Q: What does r²SCAN+U give for NaCeO2 [I41/amd]?
A: The energy above hull is 0.0 meV/atom and the density is 5.15 g/cm³.

Q: What does HSE06 give for C7H5FN2S [P21/c]?
A: The calculated least direct gap is 4.28 eV and the calculated band gap with spin-orbit coupling is 4.25 eV.